DFT results

[r²SCAN] gamma-WO3, (10-2) facet, W-terminated, with O beneath, from the bulk band edges: electron affinity = 6.61 eV; vs experiment: WO3 (P21/c): electron affinity = 6.4 eV